Simulation summary

- Mg$_4$Zn$_3$O$_7$ [R-3m], +1.5% uniaxial strain along [0001]: DFT (PBEsol) calculated smallest valence-to-conduction band gap at the same k-point 2.645 eV
- MgPbO2 [P4/nmm], -1.6% uniaxial strain along [001]: HSE06@PBE calculated smallest valence-to-conduction band gap at the same k-point 2.837 eV